First-principles data

optB86b-vdW on r²SCAN geometries predicts that dissolved Ta in Nb4N3 [I4/mmm] (rich limits set by the pure elements or spontaneous vacancies, ignoring other compounds) (remark: not checked against measurements) has an equilibrium interstitial diffusion activation energy Q in the Nb-rich limit, measured from its lowest-energy site of 8.45 eV and an equilibrium interstitial diffusion activation energy Q in the N-rich limit, measured from its lowest-energy site of 10.46 eV.
r²SCAN+rVV10 predicts that monoclinic (P21/c) Hf₀.₅Zr₀.₅O₂ with Y on 6.25% of cation sites and H on 3.12% of anion sites (stress-free, one quasi-random Hf15Zr15Y2O62H2 cell) has a Bader charge of Y (average) of 2.22 e, a Bader charge of Hf (average) of 2.72 e, a Bader charge of Zr (average) of 2.68 e, a Bader charge of O (average) of -1.36 e and a Bader charge of H (average) of -0.64 e.
LAK on r²SCAN geometries gives an O atom (bonded to 3 Ga; 2.73 Å from the defect) at an O vacancy holding one H (charge -1; as H on metal; the missing O was bonded to 3 Ga; nearest metals Ga at 2.0 Å, Ga at 2.0 Å, Ga at 2.6 Å, Ga at 2.7 Å and Ga at 3.0 Å) in amorphous Ga2O3 (remark: such values missed their lab check; a learned potential made the glass; metals trap two of the electrons) an oxygen-17 quadrupolar coupling C_Q of 5.09 MHz.
transition-state theory on PBEsol gives a lone Zn adatom at a square-microfaceted A step on Ru(0001) (remark: the same calculation in r2SCAN+rVV10 missed its lab check on barriers) a per-path rate constant for adatom hopping on the terrace at 25 °C of 4.4e+10 s⁻¹.
r²SCAN-D4/SMD//B3LYP-D4 gives the aqueous-phase reaction Si(CH₂CH₂CF₃)(OH)₂-OSiH₃ + HF + H₃O⁺ breaking the Si-O bond (cluster model of a low-k film or silane monolayer) (3 further explicit waters, etchant at 1 mol/L, its parts already together, associative path) (remark: this method missed its lab check; in ωB97M-V/SMD it lies below a neighboring minimum, so is no barrier from that side) a G_rel of the 3rd TS (H transfer, T = 25 °C, zero at separated reactants) of 48.0 kJ mol⁻¹.
PBEsol on HSE06 geometries gives a Si dangling bond (backed by three O) (charge 0; spin moment 1 μB; 1.2 Å into the amorphous SiO2 from the interface; nearest its centre are Si at 0.0 Å, O at 1.6 Å and O at 1.6 Å) in a stack of SiO2 on Si(111) (model 2) (remark: atoms' shifts narrowly missed their lab check; one small model of the interface) a defect-induced initial-state Si 2p CLS of a single atom at 0.0 Å from the centre of the defect of 0.30 eV, a defect-induced initial-state O 1s binding-energy shift averaged over 2 atoms 1.6 Å from the defect center (lower-valued of 2 site types at that distance) of 0.07 eV, a defect-induced O 1s XPS binding energy shift in the initial-state approximation for the one atom of the higher-valued of 2 types located 1.6 Å from the center of the defect of 0.11 eV, a defect-induced initial-state Si 2p CLS of a single atom at 2.9 Å from the centre of the defect of -0.01 eV, a defect-induced initial-state O 1s CLS of a single atom at 3.0 Å from the centre of the defect of 0.05 eV and a defect-induced initial-state Si 2p CLS of a single atom at 3.1 Å from the centre of the defect of 0.02 eV.
r²SCAN on HSE06 geometries predicts that N replacing O neighboring Sr replacing Hf in o-HfO₂ [Pca2₁, No. 29] (charge 0, spin 1/2, on the O site with 3 Hf at a mean 2.10 Å, about C1 symmetry, nucleus: O with 3 Hf at 1.99 to 2.18 Å, 2.72 Å from the atom with the most spin) (remark: the electron may be partly the host's own; in a test radical the isotropic part was over 25% off the all-electron value) has a ¹⁷O Fermi contact term of -7.08 MHz and a ¹⁷O dipolar hyperfine coupling T (A∥ = a_iso + 2T) of -3.54 MHz.
harmonic transition-state theory on rev-vdW-DF2 predicts that CH₃OH* dissociation to CH₂OH* + H* on CH₂CHCH₂/Ir(111) with 2.9 CH₂CHCH₂ species/nm² (1.03 nm² cell) (remark: this method missed its lab check on clean surfaces' barriers) has a log₁₀ of the forward rate constant kf (s⁻¹) at 200 °C of 4.3, a log₁₀ of the forward rate constant kf (s⁻¹) at 300 °C of 5.6, a log₁₀ of the forward rate constant kf (s⁻¹) at 400 °C of 6.5, a log10 of the backward rate constant in site⁻¹ s⁻¹ at 300 °C and unit coverages of 5.9 and a log₁₀ of the reaction probability per gas-surface collision at 300 °C, without blocking by the layer of -5.8.
r²SCAN+rVV10//rev-vdW-DF2 gives H₂O on Mo₃Si(110) with Si termination and an O precoverage of 17.7 per nm² (1.35 nm² cell) (remark: the same calculation in rev-vdW-DF2 missed its lab check on clean surfaces; the surface itself rearranges; the layer rearranges into a lower form than its reference; the layer has a lower arrangement that the search missed; may include a further rebuilding of the surface) an E_ads (negative if bound) of -1.98 eV.
r²SCAN+rVV10 predicts that B1-phase AlN with Nd occupying 4.17% of cation sites (stress-free, one quasi-random Al46Nd2N48 cell) (remark: this method missed its lab check) has a relative energy (wurtzite phase = 0) of 401.6 meV per formula unit.
G0W0@ωB97X-D3(BJ)//ωB97X-D3(BJ) gives gaseous C5Me5 (name: pentamethylcyclopentadienyl radical) (remark: not checked against measurements) an IE of occupied level 13, numbered from the top with degenerate levels merged of 15.2 eV, an IE of occupied level 14, numbered from the top with degenerate levels merged of 16.7 eV, an IE of occupied level 15, numbered from the top with degenerate levels merged of 19.2 eV, an IE of occupied level 16, numbered from the top with degenerate levels merged of 19.8 eV, an IE of occupied level 17, numbered from the top with degenerate levels merged of 22.4 eV and an IE of occupied level 18, numbered from the top with degenerate levels merged of 22.9 eV.
HSE06-D3//r²SCAN+rVV10 gives GaMe3 adsorbed on β-Si3N4(0001) with 6.0 Cl and 6.0 NH per nm² (coverage 0.67 per nm², reacted: split into GaC2H6Cl (with Cl from the surface, unbound) and CH3 (on Si), 1 Ga-C bond opened) (remark: not checked against measurements; other products may be lower) a reaction energy for chemisorption from the gas, with reaction at the surface (negative = exothermic) of -1.06 eV.
r²SCAN+rVV10 with HSE06 band edges gives Bi on Al's site in AlSb [F-43m] (remark: unreliable, as a larger cell changes the relaxation energy greatly) a Franck-Condon shift dFC for capture of an electron by a center of charge +1 of 0.14 eV and a mean phonon energy of the q → q − 1 electron-capture transition with q = +1 of 28 meV.
r2SCAN meta-GGA predicts that B replacing Al neighboring Y replacing Al in 2H-AlN (charge +1, Cs symmetry, local vibrational mode: the highest of 2, mainly a stretch of N-B) has a harmonic wavenumber ν̃ of 1095 cm^-1, a harmonic vibrational frequency with the defect's ¹¹B replaced by ¹⁰B of 1128 cm^-1 and a harmonic LVM frequency for ¹⁵N instead of ¹⁴N at one nitrogen located 1.46 Å from the defect boron of 1083 cm^-1.
r2SCAN meta-GGA predicts that a free-standing 1.06 nm thick (100) film of TiN [Fm-3m] (5 atomic layers, with 5.6 O atoms/nm² adsorbed in an ordered layer on the top face) (remark: this method missed its lab check on elements' work functions; partly reconstructed from the ideal cut) has a mean work function φ (upper and lower surfaces) of 4.94 eV.
B3LYP-D4/C-PCM with no outer waters predicts that aqueous [V(C4H4O6)(H2O)4]⁺ (octahedral, triplet, ligand bound by 1 alcohol O and 1 carboxyl O, protonated at alcohol O and carboxyl O; ligand, in any protonation state: L-tartrate) has a r(V–O), ligand alcohol of 1.838 Å, a length of the bond between V and the carboxyl O of the ligand of 2.015 Å, a shortest V–O(aqua) bond length of 2.064 Å and a maximum V–O(water) bond length of 2.115 Å.
TASK on r²SCAN+rVV10 geometries predicts that a shorted capacitor of wurtzite Al0.67Sc0.33N (0001) between Ti-ended TiN(111) electrodes (8 cation planes thick, ordered alloy with zigzag chains of the rarer cation, rock-salt TiN strained to fit the film, abrupt single-domain model, with Al in place of all the outermost cations at its top interface, at the top electrode) (remark: the same calculation in r2SCAN+rVV10 missed its lab check; the electrode is strained by up to 5.6%; includes any change in the interface's bonding) has a ferroelectric modulation of the electron barrier height (polarisation away from minus towards the electrode) of -1.05 eV.
DFT (PBEsol) predicts that the band of the O-H stretch of OH bonded to two Ga (one mode per cell) at the reacting site after the step O-GaMe2* + H2O → O-GaMe(OH)* + CH4 (earlier: GaMe3 binds at O-H and loses Me as CH4) on a-InGaZnO₄ surface at a coverage of 6.9 OH/nm² (1.2 nm² cell) (remark: not checked against measurements; one small patch, and a learned potential made the glass; the product may have lower forms) has an IIR per cell (E ⊥ surface) of 11 km/mol.
LAK on r²SCAN geometries predicts that an O atom (bonded to 3 Ga; 3.06 Å from the defect) at an O vacancy (charge +2; the missing O was bonded to 1 In and 2 Ga; nearest metals Ga at 1.9 Å, In at 2.2 Å, Ga at 2.3 Å, Ga at 3.2 Å and Ga at 3.3 Å) in In-Ga-O in the amorphous phase (In:Ga at. ratio 1:5) (remark: such values missed their lab check; a learned potential made the glass) has an oxygen-17 quadrupolar coupling C_Q of 5.06 MHz.
rev-vdW-DF2 gives CoCp(CO)2 adsorbed on W(110), with half a layer of O in threefold hollows (2×1) (coverage 0.88 per nm², intact) (remark: not checked against measurements; at best metastable, as a reacted form is lower in r2SCAN+rVV10) an adsorption energy E_ads (negative = exothermic) of -1.69 eV.
r²SCAN+rVV10//rev-vdW-DF2 predicts that N₂O* dissociation to NO* + N* on CH₂CHCH₂/Mo(110) with 2.7 CH₂CHCH₂ species/nm² (1.12 nm² cell) (remark: the same calculation in rev-vdW-DF2 missed its lab check on clean surfaces' barriers; an adsorbed state may be short-lived; it may split as it lands) has an activation energy from the adsorbed reactant of 0.61 eV.
r²SCAN ΔSCF on HSE06 geometries predicts that an O atom (bonded to 2 Si at 1.64 to 1.66 Å with an angle of 131°; 5.0 Å from the defect's centre; 1.5 Å into the amorphous SiO2 from the interface) at interstitial H (charge +1; 0.3 Å into the β-Ga2O3 from the interface) in a stack of amorphous SiO2 on β-Ga2O3(-201) (remark: atoms' shifts narrowly missed their lab check; one small model of the interface; a lower structure may be missing; includes this model's interface dipole) has a core-level O 1s binding-energy shift relative to the mean line inside the β-Ga₂O₃ without the defect of 1.92 eV.
harmonic transition-state theory on rev-vdW-DF2 gives the reaction Ni(CH₂CHCH₂)₂* → Ni(CH₂CHCH₂)(CH₂CCH₂)* + H* on Si-terminated NiSi₂(111) precovered with 5.2 CH₃ per nm² (1.15 nm² cell) (remark: this method missed its lab check on clean surfaces' barriers; the surface itself rearranges; may be too fast, as any rise to the separated fragments isn't counted) a log₁₀ of the forward rate constant kf (s⁻¹) at 200 °C of -2.8, a log₁₀ of the forward rate constant kf (s⁻¹) at 300 °C of -0.1, a log₁₀ of the forward rate constant kf (s⁻¹) at 400 °C of 1.9 and a log₁₀ of the reaction probability per gas-surface collision at 300 °C, without blocking by the layer of -5.5.
DFT (PBEsol) gives Sn5 on S-deficient monolayer MoS₂ (freestanding, one S vacancy per 16 top S sites) (lowest form found, unreacted with the surface) (remark: the same calculation in r2SCAN+rVV10 missed its lab check; each separated part has a vacancy of its own) a cluster binding energy per atom vs. separated adatoms on the surface (positive = bound) of -0.33 eV, an energy required to detach a single atom from the cluster onto the bare surface as an isolated adatom of 0.12 eV and an energy to split into supported clusters of 3 and 2 atoms of 0.07 eV.
r²SCAN+rVV10 gives a shorted capacitor of polar (Pca21) Hf0.5Zr0.5O2 (001) between W(110) electrodes (8 cation planes thick, ordered alloy, bcc W strained to fit the film, abrupt single-domain model, polarization counted from cubic fluorite, with Sr in place of all the outermost cations and 1 O removed for each outermost cation at its top interface, polarized away from the top interface, at the interface that the polarization points toward) (remark: not checked against measurements) an areal density of Hf(film)–W(electrode) contacts of 15.1 per nm², a closest Hf(film)···W(electrode) contact of 2.84 Å and an avg. contact length, film Hf to electrode W of 3.29 Å.
CCSD(T)//ωB97X-D3(BJ) gives the gas-phase dissociative electron attachment e⁻ + TeH(NEt2) → Te(NEt2)⁻ + H (remark: not checked against measurements) a thermochemical onset at 0 K of 0.80 eV.
rev-vdW-DF2//r²SCAN+rVV10 gives the reaction O-Sn(OMe)3* + H2O → O-Sn(OH)(OMe)2* + MeOH (co-reactant's ligand exchange; following O-H* + Sn(OMe)4 → O-Sn(OMe)3* + MeOH; the grafted Sn is bonded to one O and one OH of the surface) on (101) face of α-cristobalite (SiO₂) bearing 4.9 single silanols (≡Si–OH) per square nanometre (1.63 nm² cell) (remark: not checked against measurements) a reactant adsorption energy (negative if bound) of -0.89 eV, a ΔE from infinitely separated reactants to infinitely separated products of 0.09 eV, a ΔE from infinitely separated reactants to infinitely separated products for the best of the sites tested of 0.01 eV, an energy of reaction with all products still adsorbed, relative to the isolated reactants of -0.81 eV and a desorption energy of the gas-phase product of 0.90 eV.
LAK on r²SCAN geometries predicts that an O atom (neighbours Ga at 1.86 Å (which has 4 O), Ga at 1.88 Å (4 O), Zn at 1.90 Å (3 O); 2.85 Å from the defect) at an O vacancy (charge +2; the missing O was bonded to 1 In, 1 Ga and 2 Zn; nearest metals Ga at 2.5 Å, In at 2.6 Å, Zn at 2.6 Å, Zn at 3.4 Å and Ga at 3.5 Å) in amorphous In-Ga-Zn oxide (In:Ga:Zn = 1:2:1) (remark: such values missed their lab check; a learned potential made the glass) has an oxygen-17 quadrupolar coupling C_Q of 6.24 MHz and a quadrupolar asymmetry of 0.30.
DFT (PBEsol) gives Mo interstitial migration in zinc-blende SiC (path: the lowest for long-range travel, charge +1) (remark: not checked against measurements) a minimum eigenvalue of ΔPij = Pij(saddle) − ⟨Pij(ground state)⟩, averaged over orientations, P being the elastic dipole tensor (positive for expansion) of -3.2 eV, a ΔP2 (ΔP1 ≤ ΔP2 ≤ ΔP3), principal values of the saddle-point elastic dipole minus the orientation-averaged ground-state dipole, positive = expansive of -1.6 eV and a ΔP_max, largest principal elastic dipole of the transition state after subtracting the orientation-averaged ground-state dipole (positive for dilatation of the crystal) of 4.7 eV.
ωB97M-V//ωB97X-D3(BJ) gives the gas-phase dissociation Co(CO)2(NO)(PMe3) → Co(CO)2(PMe3) + NO (remark: not checked against measurements; spin-contaminated) a D_0 of 1.81 eV.
DD-PBE0 on HSE06 geometries predicts that Zr on Mg's site in MgO [Fm-3m] (charge 0, spin 1, about D4h symmetry, nucleus: O with 6 Mg at 2.08 to 2.12 Å, 4.73 Å from the atom with the most spin, mean of 8 alike) has a ¹⁷O Fermi contact term of -0.45 MHz, a ¹⁷O dipolar hyperfine coupling T (A∥ = a_iso + 2T) of -0.13 MHz, a quadrupolar coupling constant χ of oxygen-17 of 0.31 MHz and a Voronoi spin population of the atom of 0.001 electrons.
G0W0@ωB97X-D3(BJ)//ωB97X-D3(BJ) gives gaseous AlEtCl (name: chloro(ethyl)aluminium) (remark: not checked against measurements) an IE of occupied level 7, numbered from the top with degenerate levels merged of 13.6 eV, an IE of occupied level 8, numbered from the top with degenerate levels merged of 14.0 eV, an IE of occupied level 9, numbered from the top with degenerate levels merged of 15.1 eV, an IE of occupied level 10, numbered from the top with degenerate levels merged of 15.5 eV, an IE of occupied level 11, numbered from the top with degenerate levels merged of 20.4 eV and an IE of occupied level 12, numbered from the top with degenerate levels merged of 24.1 eV.